Ge3SiO8 (space group Cmmm, No. 65), biaxially strained by +3% in the (001) plane by PBEsol -> total energy per atom referenced to zero strain 17.21 meV atom⁻¹, ⟨σ∥⟩ (tension positive) 9.779 GPa
Al3Ga2InP6 (space group Cm, No. 8), +1.6% uniaxial strain parallel to [001] by SevenNet-l3i5 (machine-learned potential) -> total energy per atom referenced to zero strain 1.228 meV atom⁻¹, uniaxial stress σ (positive in tension) 1.156 GPa
L11 CuNi, biaxially strained by -2% in the (0001) plane by PET-OMat-S (machine-learned potential) -> total energy per atom referenced to zero strain 11.47 meV atom⁻¹, ⟨σ∥⟩ (tension positive) -8.608 GPa
HfGeO4 (space group Pmn21), +1.6% biaxial strain in the (001) plane by PBEsol -> total energy per atom referenced to zero strain 2.854 meV atom⁻¹, ⟨σ∥⟩ (tension positive) 1.705 GPa
ZrSSe (space group P3m1), -2.4% uniaxial strain along [11-20] by PBE+D3(BJ) -> total energy per atom referenced to zero strain 5.163 meV atom⁻¹, uniaxial stress σ (positive in tension) -2.993 GPa
Zn4PdPtLi2 (space group R-3m, No. 166), uniaxially strained by -3% along [11-20], zero transverse strain by MACE-MPA-0 (machine-learned potential) -> total energy per atom referenced to zero strain 6.539 meV atom⁻¹, uniaxial stress σ (positive in tension) -5.043 GPa
cubic AlF3, biaxially strained by +0.75% in the (111) plane by MACE-MPA-0 (machine-learned potential) -> total energy per atom referenced to zero strain 0.896 meV atom⁻¹, ⟨σ∥⟩ (tension positive) 1.574 GPa
TiHfO4 (space group I-4m2, No. 119), uniaxially strained by +3% along [001], zero transverse strain by MACE-MPA-0 (machine-learned potential) -> total energy per atom referenced to zero strain 7.374 meV atom⁻¹, uniaxial stress σ (positive in tension) 5.910 GPa
CaLi2GeO4 (space group I-42m, No. 121), -1.5% (001) biaxial strain, out-of-plane dimension fixed by PW91 -> total energy per atom referenced to zero strain 4.618 meV atom⁻¹, ⟨σ∥⟩ (tension positive) -4.101 GPa
SiC (space group P3m1, No. 156), biaxially strained by -0.75% in the (0001) plane by PBEsol -> total energy per atom referenced to zero strain 2.328 meV atom⁻¹, ⟨σ∥⟩ (tension positive) -4.626 GPa
CuAl (space group P4/mmm, No. 123), biaxially strained by +2% in the (110) plane by PET-OMAD-S (machine-learned potential) (remark: doubtful: it relaxed to a cell whose proportions differ from the given one's by over 8%) -> total energy per atom referenced to zero strain 6.923 meV atom⁻¹, ⟨σ∥⟩ (tension positive) 4.012 GPa
BaSrTi2O6 (space group Imm2), +3.6% biaxial strain in the (010) plane, other dimensions held by rigid-ion Morse (force field) (remark: doubtful) -> total energy per atom referenced to zero strain 32.62 meV atom⁻¹, ⟨σ∥⟩ (tension positive) 10.58 GPa
NbTaC2 (space group P-6m2, No. 187), biaxially strained by +0.8% in the (0001) plane by PET-OMat-S (machine-learned potential) -> total energy per atom referenced to zero strain 2.499 meV atom⁻¹, ⟨σ∥⟩ (tension positive) 3.724 GPa
Au2Pb (space group Fd-3m), +0.8% biaxial strain in the (001) plane by PBEsol (remark: doubtful: the k-mesh, or the interpolation on it, may be too coarse) -> total energy per atom referenced to zero strain 1.003 meV atom⁻¹, ⟨σ∥⟩ (tension positive) 0.969 GPa
1T-SnSe2 (space group P-3m1, No. 164), +1.5% uniaxial strain parallel to [1-100] by SevenNet-0+D3(BJ) (machine-learned potential) -> total energy per atom referenced to zero strain 1.028 meV atom⁻¹, uniaxial stress σ (positive in tension) 0.884 GPa
Ti2SiGeO8 (space group Immm), +1.5% biaxial strain in the (001) plane by PET-MAD-S 1.6 (machine-learned potential) -> total energy per atom referenced to zero strain 9.297 meV atom⁻¹, ⟨σ∥⟩ (tension positive) 10.08 GPa
Ge3Si3N8 (space group C2, No. 5), +4.5% shear, axes [010] and [001] by PET-OMAD-S (machine-learned potential) -> total energy per atom referenced to zero strain 11.40 meV atom⁻¹, τ 7.696 GPa
BiSbSeTe2 (space group C2/m, No. 12), biaxially strained by -0.8% in the (100) plane by PET-OMAD-S+D3(BJ) (machine-learned potential) -> total energy per atom referenced to zero strain 0.707 meV atom⁻¹, ⟨σ∥⟩ (tension positive) -0.481 GPa
Al4MoTi (space group Amm2, No. 38), biaxially strained by +1% in the (010) plane by EAM (force field) (remark: doubtful: it relaxed to a cell whose proportions differ from the given one's by over 8%) -> total energy per atom referenced to zero strain 0.519 meV atom⁻¹, ⟨σ∥⟩ (tension positive) 0.469 GPa
Al2GaAs3 (space group Imm2, No. 44), biaxially strained by +2% in the (001) plane by GFN1-xTB (tight binding) -> total energy per atom referenced to zero strain 4.196 meV atom⁻¹, ⟨σ∥⟩ (tension positive) 1.449 GPa
HgCdTe2 (space group Pmc21, No. 26), uniaxially strained by +3.6% along [100], zero transverse strain by r²SCAN -> total energy per atom referenced to zero strain 7.648 meV atom⁻¹, uniaxial stress σ (positive in tension) 1.969 GPa
SnGe2SiO8 (space group Cmm2, No. 35), biaxially strained by -1% in the (001) plane by MACE-MPA-0+D3(BJ) (machine-learned potential) -> total energy per atom referenced to zero strain 2.425 meV atom⁻¹, ⟨σ∥⟩ (tension positive) -4.045 GPa
Ti4B3C (space group Pm), +0.8% biaxial strain in the (001) plane by PET-OMAD-S (machine-learned potential) -> total energy per atom referenced to zero strain 1.945 meV atom⁻¹, ⟨σ∥⟩ (tension positive) 3.836 GPa
CdAg2 (space group Immm, No. 71), biaxially strained by -2.4% in the (001) plane by PBE (remark: doubtful) -> total energy per atom referenced to zero strain 7.167 meV atom⁻¹
h-WO3 (space group P6/mmm, No. 191), -0.5% uniaxial strain parallel to [11-20] by MACE-MPA-0 (machine-learned potential) -> total energy per atom referenced to zero strain 0.381 meV atom⁻¹, uniaxial stress σ (positive in tension) -1.552 GPa
SnSi2O6 (space group C2), +0.75% biaxial strain in the (001) plane by PBEsol -> total energy per atom referenced to zero strain 0.134 meV atom⁻¹, ⟨σ∥⟩ (tension positive) 0.423 GPa
TiSnO4 (space group Pnc2), -1.6% uniaxial strain along [010] by PBE -> total energy per atom referenced to zero strain 1.585 meV atom⁻¹, uniaxial stress σ (positive in tension) -2.533 GPa
NiPd2PtSi4 (space group Pm, No. 6), uniaxially strained by +2.25% along [010], zero transverse strain by MACE-MPA-0 (machine-learned potential) -> total energy per atom referenced to zero strain 3.593 meV atom⁻¹, uniaxial stress σ (positive in tension) 3.511 GPa
SnGeS2Se2, sheet, -1% uniaxial strain along a shortest lattice vector by r²SCAN -> total energy per atom referenced to zero strain 0.919 meV atom⁻¹, 2D uniaxial stress σ (positive in tension) -0.741 N/m
GaN, biaxially strained by +0.75% in the (0001) plane by PET-OMat-S (machine-learned potential) -> total energy per atom referenced to zero strain 1.707 meV atom⁻¹, ⟨σ∥⟩ (tension positive) 3.063 GPa
trigonal Te (space group P3121, No. 152), +1% uniaxial strain parallel to [1-100] by LDA -> total energy per atom referenced to zero strain 0.322 meV atom⁻¹, uniaxial stress σ (positive in tension) 0.325 GPa
CdCl2 (space group R-3m, No. 166), +4.5% (0001) biaxial strain, out-of-plane dimension fixed by LDA -> total energy per atom referenced to zero strain 23.26 meV atom⁻¹, ⟨σ∥⟩ (tension positive) 3.311 GPa